| Formula | Space group | Functional | Lowest optical phonon at the zone centre (negative if imaginary) [cm⁻¹] |
|---|---|---|---|
| Au2InGaSe4 | I-42m | SevenNet-l3i5 (machine-learned potential) | -35.16 |